Simulation summary

We ran r²SCAN-L on Bi4Sb2Se4S2Te3 (#2) (remark: doubtful: it includes the strain energy of another functional's geometry) and found that its energy of mixing from Bi6Se4S2Te3 and Sb6Se4S2Te3 in the P-1 structure is -1.959 meV/atom.